In4SnS4 in Pa-3 by BEEF-vdW -> atomic volume 29 A^3/atom
Mg6RuS6O2 in I4/mmm by DFT-PBEsol -> highest spin moment of any atom 1.054 Bohr magnetons